At the harmonic transition-state theory on r²SCAN+rVV10//rev-vdW-DF2 level, CCHCHCHCHC* → CHCHCHC* + CHC* on Ru/Si-terminated RuSi(110) with the CsCl structure (remark: the same calculation in rev-vdW-DF2 missed its lab check on barriers) shows a log10 of the forward rate constant in s⁻¹ (200 °C) of -1.6, a log10 of the forward rate constant in s⁻¹ (300 °C) of 1.0, a log10 of the forward rate constant in s⁻¹ (400 °C) of 2.8 and a log10 of the backward rate constant in s⁻¹ (300 °C, per site at unit coverages) of 6.1.

At the harmonic transition-state theory on rev-vdW-DF2 level, CHCC* → CHC* + C* on Ru(10-11) (remark: this method missed its lab check on barriers) shows a log10 of the forward rate constant in s⁻¹ (200 °C) of 3.7, a log10 of the forward rate constant in s⁻¹ (300 °C) of 5.3, a log10 of the forward rate constant in s⁻¹ (400 °C) of 6.5 and a log10 of the backward rate constant in s⁻¹ (300 °C, per site at unit coverages) of -2.5.

At the harmonic transition-state theory on rev-vdW-DF2 level, the surface reaction SiIOCH(CH2N(CH3)2)(CH3)(ads) → dmap(ads) + SiI(ads) on δ-Ni2Si(100) (Ni termination, b < a < c) (dmap: 1-dimethylamino-2-propoxide) (remark: this method missed its lab check on barriers; further bonds break past the saddle) shows a log10 of the forward rate constant in s⁻¹ (200 °C) of 2.1, a log10 of the forward rate constant in s⁻¹ (300 °C) of 3.9 and a log10 of the forward rate constant in s⁻¹ (400 °C) of 5.2.

According to harmonic transition-state theory on optB88-vdW//rev-vdW-DF2, the reaction SiH(CH3)3* → SiH(CH3)2* + CH3* on Mo(110) (remark: the same calculation in rev-vdW-DF2 missed its lab check on barriers; it probably has a faster way to split) has a log10 of the forward rate constant in s⁻¹ (200 °C) of 2.4, a log10 of the forward rate constant in s⁻¹ (300 °C) of 3.9, a log10 of the forward rate constant in s⁻¹ (400 °C) of 4.9, a log10 of the backward rate constant in s⁻¹ (300 °C, per site at unit coverages) of -8.2 and a log10 of the reaction probability per collision from the gas (300 °C) of -7.7.

At the harmonic transition-state theory on rev-vdW-DF2 level, CHCCC(ads) → CCC(ads) + CH(ads) on Al-terminated theta-CuAl2(001) (remark: this method missed its lab check on barriers; the surface itself rearranges) shows a log10 of the forward rate constant in s⁻¹ (200 °C) of -3.9, a log10 of the forward rate constant in s⁻¹ (300 °C) of -0.9, a log10 of the forward rate constant in s⁻¹ (400 °C) of 1.2 and a log10 of the backward rate constant in s⁻¹ (300 °C, per site at unit coverages) of 0.2.

According to harmonic transition-state theory on rev-vdW-DF2, CH3N(CH2)CH3(a) → CH3N(CH)CH3(a) + H(a) on CoAl(110)-Al/Co (remark: this method missed its lab check on barriers) has a log10 of the forward rate constant in s⁻¹ (200 °C) of 11.7, a log10 of the forward rate constant in s⁻¹ (300 °C) of 12.0, a log10 of the forward rate constant in s⁻¹ (400 °C) of 12.2 and a log10 of the backward rate constant in s⁻¹ (300 °C, per site at unit coverages) of 7.8.

At the harmonic transition-state theory on rev-vdW-DF2 level, scission of SiF3* into SiF2* and F* on Si-terminated MnP-type RhSi(011) (cell axes ordered b < a < c) (remark: this method missed its lab check on barriers) shows a log10 of the forward rate constant in s⁻¹ (200 °C) of 11.2, a log10 of the forward rate constant in s⁻¹ (300 °C) of 11.4, a log10 of the forward rate constant in s⁻¹ (400 °C) of 11.5 and a log10 of the backward rate constant in s⁻¹ (300 °C, per site at unit coverages) of 8.2.

According to harmonic transition-state theory on rev-vdW-DF2, dissociation of cyclic CH(SiCl)CHCHCHCH* into (Cp)* + SiCl* on Si-terminated NbSi2(10-12) (remark: this method missed its lab check on barriers; the barrier may be too low, as DFT didn't follow the whole path) has a log10 of the forward rate constant in s⁻¹ (200 °C) of 8.3, a log10 of the forward rate constant in s⁻¹ (300 °C) of 9.3, a log10 of the forward rate constant in s⁻¹ (400 °C) of 10.0 and a log10 of the backward rate constant in s⁻¹ (300 °C, per site at unit coverages) of 5.7.

According to harmonic transition-state theory on optB88-vdW//rev-vdW-DF2, the reaction CpH* → (Cp)* + H* on Si-terminated TiSi(210) (axes b < c < a) (remark: the same calculation in rev-vdW-DF2 missed its lab check on barriers; the saddle is mainly another motion than the bond's breaking) has a log10 of the forward rate constant in s⁻¹ (200 °C) of 10.2, a log10 of the forward rate constant in s⁻¹ (300 °C) of 10.7, a log10 of the forward rate constant in s⁻¹ (400 °C) of 11.1, a log10 of the backward rate constant in s⁻¹ (300 °C, per site at unit coverages) of 3.6 and a log10 of the reaction probability per collision from the gas (300 °C) of -0.1.

At the harmonic transition-state theory on optB88-vdW//rev-vdW-DF2 level, the reaction Ti(N(CH3)2)2(NH2)* + H* → Ti(N(CH3)2)(NH2)* + HN(CH3)2* on N/Ti-terminated TiN(100) (remark: the same calculation in rev-vdW-DF2 missed its lab check on barriers; the saddle is only one stage's, and another may be higher; DFT didn't follow the whole path) shows a log10 of the forward rate constant in s⁻¹ (200 °C, per site at unit coverages) of -2.8, a log10 of the forward rate constant in s⁻¹ (300 °C, per site at unit coverages) of 0.0, a log10 of the forward rate constant in s⁻¹ (400 °C, per site at unit coverages) of 1.9 and a log10 of the backward rate constant in s⁻¹ (300 °C, per site at unit coverages) of 4.0.

At the harmonic transition-state theory on optB88-vdW//rev-vdW-DF2 level, the dissociation of adsorbed NH2 into adsorbed NH and H on N-covered, Si-terminated tetragonal MoSi2(112) (9.7 N nm⁻²) (A = 1.24 nm²) (remark: the same calculation in rev-vdW-DF2 missed its lab check on clean surfaces' barriers; the surface itself rearranges; the layer has a lower arrangement that the search missed; the barrier may be too high, as the path starts above the reactants' lowest state; may include a further rebuilding of the surface; the barrier may be too low, as DFT didn't follow the whole path) shows a log10 of the forward rate constant in s⁻¹ (200 °C) of -7.7, a log10 of the forward rate constant in s⁻¹ (300 °C) of -4.3 and a log10 of the forward rate constant in s⁻¹ (400 °C) of -1.8.

At the harmonic transition-state theory on rev-vdW-DF2 level, adsorbed RuO(OH) + adsorbed H → adsorbed RuO + adsorbed H2O on Al-terminated RuAl(100) (remark: this method missed its lab check on barriers; a lower path, on which other bonds change too, may exist; only an estimate, as no saddle converged) shows a log10 of the forward rate constant in s⁻¹ (200 °C, per site at unit coverages) of 1.7, a log10 of the forward rate constant in s⁻¹ (300 °C, per site at unit coverages) of 3.8 and a log10 of the forward rate constant in s⁻¹ (400 °C, per site at unit coverages) of 5.2.

According to harmonic transition-state theory on rev-vdW-DF2, the reaction Ti(CH3CH(CH2)CH3)CpCl2* → Ti(CH3C(CH2)CH3)CpCl2* + H* on Al-terminated γ-TiAl(110) (remark: this method missed its lab check on barriers; the barrier may be too low, as DFT didn't follow the whole path; the barrier may be far too high, as the path may not begin at the reactant's lowest pose) has a log10 of the forward rate constant in s⁻¹ (200 °C) of 3.5, a log10 of the forward rate constant in s⁻¹ (300 °C) of 5.1, a log10 of the forward rate constant in s⁻¹ (400 °C) of 6.3 and a log10 of the backward rate constant in s⁻¹ (300 °C, per site at unit coverages) of 6.8.

According to harmonic transition-state theory on optB88-vdW//rev-vdW-DF2, the elementary step CH2CH(CH2)O* + O* → CH2CH(CH)O* + OH* on Ir(111) (remark: the same calculation in rev-vdW-DF2 missed its lab check on barriers) has a log10 of the forward rate constant in s⁻¹ (200 °C, per site at unit coverages) of 0.1, a log10 of the forward rate constant in s⁻¹ (300 °C, per site at unit coverages) of 2.4, a log10 of the forward rate constant in s⁻¹ (400 °C, per site at unit coverages) of 4.0 and a log10 of the backward rate constant in s⁻¹ (300 °C, per site at unit coverages) of 8.2.

According to harmonic transition-state theory on r²SCAN+rVV10//rev-vdW-DF2, CH3CHCH2* → CH3CHCH* + H* on Cu(111) (remark: the same calculation in rev-vdW-DF2 missed its lab check on barriers) has a log10 of the forward rate constant in s⁻¹ (200 °C) of 1.0, a log10 of the forward rate constant in s⁻¹ (300 °C) of 3.1, a log10 of the forward rate constant in s⁻¹ (400 °C) of 4.6, a log10 of the backward rate constant in s⁻¹ (300 °C, per site at unit coverages) of 5.8 and a log10 of the reaction probability per collision from the gas (300 °C) of -7.7.

According to harmonic transition-state theory on RPBE//rev-vdW-DF2, the reaction Rh(cod)(Cp)* + O* → Rh(cyclo[CH2CH2CHCHCH2CHCHCH])(Cp)* + OH* on Rh(211) (cod: 1,5-cyclooctadiene) has a log10 of the forward rate constant in s⁻¹ (200 °C, per site at unit coverages) of 0.0, a log10 of the forward rate constant in s⁻¹ (300 °C, per site at unit coverages) of 2.3, a log10 of the forward rate constant in s⁻¹ (400 °C, per site at unit coverages) of 3.9 and a log10 of the backward rate constant in s⁻¹ (300 °C, per site at unit coverages) of -11.3.

According to harmonic transition-state theory on RPBE//rev-vdW-DF2, the reaction SiH3N(C(CH3)(NCH3))(CH3)* → SiH2N(C(CH3)(NCH3))(CH3)* + H* on Ni/Si-terminated NiSi(111) (remark: the barrier may be too low, as DFT didn't follow the whole path; it probably has a faster way to split) has a log10 of the forward rate constant in s⁻¹ (200 °C) of 12.7, a log10 of the forward rate constant in s⁻¹ (300 °C) of 12.8, a log10 of the forward rate constant in s⁻¹ (400 °C) of 12.9, a log10 of the backward rate constant in s⁻¹ (300 °C, per site at unit coverages) of 5.5 and a log10 of the reaction probability per collision from the gas (300 °C) of -5.2.

According to harmonic transition-state theory on r²SCAN+rVV10//rev-vdW-DF2, the reaction ScI3* + H* → ScI2* + HI* on Sc/Si-terminated ScSi(010) (axes c < a < b) (remark: the same calculation in rev-vdW-DF2 missed its lab check on barriers; close to its periodic image, so may depend on the cell's size; no saddle, and the path may rise further) has a log10 of the forward rate constant in s⁻¹ (200 °C, per site at unit coverages) of -17.3, a log10 of the forward rate constant in s⁻¹ (300 °C, per site at unit coverages) of -11.7, a log10 of the forward rate constant in s⁻¹ (400 °C, per site at unit coverages) of -7.8 and a log10 of the backward rate constant in s⁻¹ (300 °C, per site at unit coverages) of 13.1.

According to harmonic transition-state theory on optB88-vdW//rev-vdW-DF2, the reaction Al(C2H5)(acac)* → Al(acac)* + C2H5* on Al/Sc-terminated Al3Sc(111) (acac: acetylacetonate) (remark: the same calculation in rev-vdW-DF2 missed its lab check on barriers) has a log10 of the forward rate constant in s⁻¹ (200 °C) of 2.0, a log10 of the forward rate constant in s⁻¹ (300 °C) of 4.0, a log10 of the forward rate constant in s⁻¹ (400 °C) of 5.4 and a log10 of the backward rate constant in s⁻¹ (300 °C, per site at unit coverages) of 7.9.

According to harmonic transition-state theory on rev-vdW-DF2, Mo(HBr)(NH2)* dissociation to Mo(NH2)* + HBr* on β-Mo2N(001) (Mo/N termination) (remark: this method missed its lab check on barriers) has a log10 of the forward rate constant in s⁻¹ (200 °C) of 8.0, a log10 of the forward rate constant in s⁻¹ (300 °C) of 8.9, a log10 of the forward rate constant in s⁻¹ (400 °C) of 9.5 and a log10 of the backward rate constant in s⁻¹ (300 °C, per site at unit coverages) of 9.9.

According to harmonic transition-state theory on rev-vdW-DF2, SiC* dissociation to C* and Si* on Al3Ti(110) terminated by Al (remark: this method missed its lab check on barriers) has a log10 of the forward rate constant in s⁻¹ (200 °C) of 2.2, a log10 of the forward rate constant in s⁻¹ (300 °C) of 4.1, a log10 of the forward rate constant in s⁻¹ (400 °C) of 5.4 and a log10 of the backward rate constant in s⁻¹ (300 °C, per site at unit coverages) of 9.5.

According to harmonic transition-state theory on RPBE//rev-vdW-DF2, the reaction SiC* → C* + Si* on Si-terminated C54-TiSi2(111) has a log10 of the forward rate constant in s⁻¹ (200 °C) of -0.4, a log10 of the forward rate constant in s⁻¹ (300 °C) of 2.0 and a log10 of the forward rate constant in s⁻¹ (400 °C) of 3.6.

At the harmonic transition-state theory on rev-vdW-DF2 level, surface decomposition of AlBr2I* to AlBr2* + I* on the Al termination of Al3Ta(110) (remark: this method missed its lab check on barriers) shows a log10 of the forward rate constant in s⁻¹ (200 °C) of 8.5, a log10 of the forward rate constant in s⁻¹ (300 °C) of 9.2, a log10 of the forward rate constant in s⁻¹ (400 °C) of 9.7, a log10 of the backward rate constant in s⁻¹ (300 °C, per site at unit coverages) of 11.4 and a log10 of the reaction probability per collision from the gas (300 °C) of 0.0.

According to harmonic transition-state theory on RPBE//rev-vdW-DF2, CH2CH(a) → CH2C(a) + H(a) on CoSi2(110)-Co/Si has a log10 of the forward rate constant in s⁻¹ (200 °C) of 1.4, a log10 of the forward rate constant in s⁻¹ (300 °C) of 3.6, a log10 of the forward rate constant in s⁻¹ (400 °C) of 5.2 and a log10 of the backward rate constant in s⁻¹ (300 °C, per site at unit coverages) of 9.4.